Calculated properties

crystal & space group & theory & smallest unscreened plasma frequency for any polarisation direction [eV] & largest principal plasma frequency [eV] & rms Fermi velocity [10⁵ m/s] & resistivity–mean free path product [10⁻¹⁶ Ω m²] & resistivity times electron mean free path along the axis where the product is smallest [10⁻¹⁶ Ω m²] & ρλ figure of merit along the least favorable axis [10⁻¹⁶ Ω m²] \\
\hline
tetragonal KCo4O8 & I4/m & r²SCAN & 0.21 & 0.78 & 0.80 & 193.8 & 79.6 & 685.0 \\
AuIn2 & Fm-3m & r²SCAN & 7.64 & 7.64 & 12.66 & 11.1 & 11.1 & 11.1 \\